Calculated properties

crystal	symmetry	system	theory	result
Mn3Sn2	Pnma	sheared by +3.6% between the [100] and [010] axes	PET-OMat-S (machine-learned potential)	strain energy per atom 4.150 meV per atom; shear stress 2.089 GPa
lithium metasilicate	Cmc21	uniaxially strained by +3.6% along [010], zero transverse strain	rigid-ion Morse (force field)	strain energy per atom 4.966 meV per atom; uniaxial stress (+ tensile, − compressive) 4.169 GPa